First-principles data

| Crystal | Symmetry | Method | Remark | Mixing enthalpy with respect to R3m In3GaSe4 and R3m In3GaTe4 [meV per atom] |
|---|---|---|---|---|
| In3GaTe3Se | Pm | LDA | doubtful: it includes the strain energy of another functional's geometry | 15.60 |